Simulation summary

Formula, System, Method, Remark, log10 of the unblocked reaction probability per gas-surface encounter at 300 °C (no blocking by the layer)
the reaction MoOCl4* → MoCl4* + O* on Mo(110) precovered with 3.6 C2H5 per nm², 1.12 nm² cell, harmonic transition-state theory on r2SCAN+rVV10//rev-vdW-DF2, "the same calculation in rev-vdW-DF2 missed its lab check on clean surfaces' barriers; the barrier may be too high, as the path starts above the reactants' lowest state; the layer rearranges into a higher form than its reference, and a lower one may exist; may be too fast, as any rise to the separated fragments isn't counted", 0.0
reaction Ru(EtCp)(dmpd)* → Ru(cyclo[C(CHCH3)CHCHCHCH])(dmpd)* + H* on Ru(0001) precovered with 1.3 dmpd per nm², "1.59 nm² cell, dmpd: 2,4-dimethylpentadienyl", harmonic transition-state theory on RPBE//rev-vdW-DF2, "any barrier to entering the layer is left out; may be too fast, as any rise to the separated fragments isn't counted", -21.6